r²SCAN+rVV10 predicts that wurtzite ZnO with Ti on 4.17% of the cation sites and compensating vacancies on 4.17% of the cation sites (stress-free, one quasi-random Zn44Ti2O48 cell) (remark: not checked against measurements) has a lattice parameter a of 3.232 Å and a cell length c of 5.184 Å.
DFT-r2SCAN gives Mn impurity at the Σ7 (321)[-111] symmetric tilt grain boundary of face-centered cubic Cu (one segregated atom for every 0.96 nm² of boundary) (remark: this method missed its lab check) a minimum segregation energy over all sites, relative to a substitutional site in bulk Cu (negative if bound) of -0.36 eV.
HSE06 ΔSCF on r²SCAN+rVV10 geometries predicts that an Al atom (bonded to 3 C, and to N of the surface) of intact adsorbed AlMe3 on AlN(0001), with NH2 on three in four of the top Al atoms and NH3 on the rest (coverage 1.00 per nm²) (remark: not checked against measurements; the slab has an unscreened polarization field) has an Al 2p3/2 CLS (ref. Al bonded to 3 C in TMAl gas) of -3.09 eV.
r²SCAN ΔSCF on r²SCAN+rVV10 geometries gives a surface Al atom (bonded to 6 Ni and 4 Al, and to S of the adsorbate; level with the adsorbate-free surface's top heavy atom; one of 2 alike) beside adsorbed atomic S on clean (110)-oriented NiAl surface (adsorbed at an areal density of 1.08/nm²) (remark: its lab check passed, but had no case like this; its calibration, in a metal, may not carry over) a BE(Al 2p3/2) relative to the Fermi edge with single-line experimental calibration of 72.78 eV.